formula  space group  functional  rigidity modulus [GPa]  E [GPa]  ν  ρ [g/cm^3]  bulk modulus B [GPa]  universal anisotropy index A^U
Hf2Pd3Pt3  Pmmm, No. 47  r2SCAN meta-GGA  106  274  0.30  16.4  223  0.21